## Sc2Cu4AlGa5 (Cmmm)
PBEsol results
formation energy: -0.32 eV per atom

## hexagonal WRuB4 (P-6m2), substitutional Hf impurity at the W site (Hf(W)), site fraction 1/4
r2SCAN results
density of states within about 0.4 eV of the Fermi level: 0.317 states/eV per atom

## monoclinic Y4SnTe4 (C2/m), (010)-oriented surface, 4.3 Å thick layer
r²SCAN+SOC results
electron affinity: 3.99 eV

## NiBiAsO5 (P-1), Ag substituting for Ni, 1 in 4
HSEsol results
calculated widest gap near the Fermi level: 2.186 eV
calculated gap between filled and empty levels: 2.186 eV
net spin moment of the cell: 7 μB
largest spin moment on one atom: 1.751 μB

## Ga5P2As2Sb (C2), In substituting for Ga (next to 2 As and 2 P), 1 in 15
PBEsol results
substitution energy: 0.34 eV

## Rh2CoAl3 (P4/mmm)
HISS results
net magnetic moment: 0.15 μB per atom

## orthorhombic Ba2AgGa3 (Fmmm), substitutional K impurity at the Ba site (K(Ba)) (next to 2 Ag and 10 Ga), site fraction 1/8
BEEF-vdW results
density of states within about 0.4 eV of the Fermi level: 0.700 states/eV per atom

## rhombohedral TaNb2WS8 (R3m), substitutional Cl impurity at the S site (Cl(S)) (site 5 of 8), site fraction 1/24
HSE06+D3(BJ) results
substitution energy: -0.46 eV